DFT results

Formula, Case, Theory, Remark, VB edge position relative to E_vac on the upper side [eV], CB edge position vs. top vacuum level [eV]
5-layer stack of InSe in AbbA BccB AbbA BccB AbbA stacking, "sites labeled bottom to top, uppercase for anions and lowercase for cations", optB86b-vdW, not checked against measurements, -5.556, -4.963